DFT results

Compound & Symmetry & System & Theory & Result \\
\hline
Pt$_2$CuAl & P4/mmm & Ge-on-Cu substitution, substituted fraction x = 1/8 & GGA-PBEsol & density of states within about 0.4 eV of the Fermi level 0.235 states/eV per atom \\
NbWCrN3 & Cm & neutral W vacancy, 24-atom cell & HSE & density of states within about 0.4 eV of the Fermi level 0.145 states/eV per atom; net spin moment of the cell 0.004 μB; largest spin moment on one atom 2.510 μB \\
SrAl$_5$Ga & P4mm & - & r2SCAN-L & density of states within about 0.4 eV of the Fermi level 0.295 states/eV per atom \\
Sc$_2$SbBi & P6$_3$/mmc & Cd-on-Sc substitution, substituted fraction x = 1/16 & GGA-PBEsol & density of states within about 0.4 eV of the Fermi level 0.297 states/eV per atom \\